When a surface Ru atom (bonded to 2 H and 9 Ru, and to C of the adsorbate; 0.1 Å above the adsorbate-free surface's top heavy atom; one of 2 alike) beside reacted CF (turned into CHF (with H from the slab, on Ru)) on Ru(0001)-(1×1)-H with H in all fcc hollows (coverage 0.99 per nm²) is calculated with r2SCAN+rVV10 (remark: other products may be lower), the shortest Ru–H bond length is 1.83 Å, the length of the longest ruthenium–hydrogen bond is 1.84 Å, the lower end of the Ru–Ru bond-length range is 2.59 Å, the maximum bond distance r_max(Ru–Ru) is 2.76 Å and the interatomic distance of the Ru-C bond (substrate to adsorbate) is 2.06 Å.